Calculated properties

Crystal & Case & Method & Remark & Result \\
\hline
AlCl3 adsorption on Si(100)-2×1 with a single F on each atom of every dimer & coverage 0.85 per nm², intact & HSE06-D3//r2SCAN+rVV10 & not checked against measurements; at best metastable, as a reacted form is lower in r2SCAN+rVV10 & adsorption energy (against half a free Al2Cl6 molecule) -0.35 eV \\
atomic N on the Ir(111) surface & 1.7 N atoms/nm², most stable site & r2SCAN+rVV10 on rescaled rev-vdW-DF2 geometries & the same calculation in rev-vdW-DF2 missed its lab check on pure metals & adsorption energy (N taken from gaseous NH3 minus 3/2 H2, negative if exothermic) 0.69 eV \\